Simulation summary

formula	symmetry	system	method	remark	result	experimental value
Ca₂Co₂SiN	Immm, orthorhombic	-1.5% biaxial strain in the (010) plane	r²SCAN	-	density of electronic states g(E) within roughly 0.2 eV on either side of the Fermi level 0.472 states/eV per atom; E_strained − E_unstrained 4.474 meV atom⁻¹; average in-plane stress (σxx + σyy)/2 (tensile > 0) -2.869 GPa	-
HfWTi₂Si₄	Pmm2, orthorhombic	at 3 GPa	PBEsol	-	density of electronic states g(E) within roughly 0.2 eV on either side of the Fermi level 0.459 states/eV per atom	-
ordered Ta₀.₆Nb₀.₄C	Immm, orthorhombic	-	optB88-vdW	-	density of electronic states g(E) within roughly 0.2 eV on either side of the Fermi level 0.338 states/eV per atom	-
Ba₅AuZn₄	P4/mmm, tetragonal	-1.5% uniaxial strain along [100]	BEEF-vdW	-	density of electronic states g(E) within roughly 0.2 eV on either side of the Fermi level 0.906 states/eV per atom	-
Fe2Ni	Immm	-	r²SCAN	doubtful: it relaxed to a cell whose proportions differ from the given one's by over 8%	density of electronic states g(E) within roughly 0.2 eV on either side of the Fermi level 0.542 states/eV per atom; average Fermi velocity 4.544 10⁵ m/s; spin polarization ratio near the Fermi energy -53.31 %; modulus of rigidity (Hill average) 73.53 GPa; Young's modulus E in the Hill approximation 194.9 GPa; max. atomic spin moment ms 2.969 μ_B	-
Sr₂HfNbS₆	P4/mmm, tetragonal	-	HSE12s	doubtful: the k-mesh, or the interpolation on it, may be too coarse	density of electronic states g(E) within roughly 0.2 eV on either side of the Fermi level 0.129 states/eV per atom	-
Sc₄AuAg₂Cd	R3̄m, rhombohedral	+3% uniaxial strain along [0001]	SG4	-	density of electronic states g(E) within roughly 0.2 eV on either side of the Fermi level 0.894 states/eV per atom	-
SnSSe	R3m	-	optB88-vdW	-	density of electronic states g(E) within roughly 0.2 eV on either side of the Fermi level 0.405 states/eV per atom	-
Ba₂Mn₂O₅	P4/mmm, tetragonal	-	WC	not the ground state	density of electronic states g(E) within roughly 0.2 eV on either side of the Fermi level 0.251 states/eV per atom; spin polarization ratio near the Fermi energy 62.45 %; max. atomic spin moment ms 3.384 μ_B	-
CuSn₆Sb₂	P6̄2m, hexagonal	on the lattice of CuIn6Sb2	PBEsol	doubtful	density of electronic states g(E) within roughly 0.2 eV on either side of the Fermi level 0.443 states/eV per atom	-
La₂MnIr₄As₃	P4̄m2, tetragonal	-	MGGAC	not the ground state	density of electronic states g(E) within roughly 0.2 eV on either side of the Fermi level 0.414 states/eV per atom; spin polarization ratio near the Fermi energy -16.71 %; max. atomic spin moment ms 3.709 μ_B	-
Pb2ZnSnS4	R-3m	-	LDA	-	density of electronic states g(E) within roughly 0.2 eV on either side of the Fermi level 0.048 states/eV per atom	-
Ca2Cu2Zn	Immm	-	PBEsol	-	density of electronic states g(E) within roughly 0.2 eV on either side of the Fermi level 0.635 states/eV per atom; modulus of rigidity (Hill average) 19.29 GPa; Young's modulus E in the Hill approximation 51.53 GPa; Hill-averaged Poisson ratio 0.336; polycrystalline longitudinal sound velocity 4.157 km/s; S-wave velocity of the polycrystalline material 2.067 km/s	-
MnBiO₃	Pm3̄m, cubic	-	AM05	-	density of electronic states g(E) within roughly 0.2 eV on either side of the Fermi level 0.305 states/eV per atom; spin polarization ratio near the Fermi energy -32.37 %; max. atomic spin moment ms 3.359 μ_B	MnBiO3 (monoclinic perovskite, C2): ordered moment = 3.2 μB (for Mn, 20 K, neutron powder diffraction)
IrPt	I41/amd	-	rev-vdW-DF2	-	density of electronic states g(E) within roughly 0.2 eV on either side of the Fermi level 1.169 states/eV per atom; average Fermi velocity 4.448 10⁵ m/s	-
MnAg₂Sn	Fm3̄m, cubic	-	r²SCAN	-	density of electronic states g(E) within roughly 0.2 eV on either side of the Fermi level 0.251 states/eV per atom; average Fermi velocity 8.844 10⁵ m/s; spin polarization ratio near the Fermi energy -22.86 %; elastic modulus C11 76.41 GPa; elastic modulus C12 90.86 GPa; elastic modulus C44 43.65 GPa	-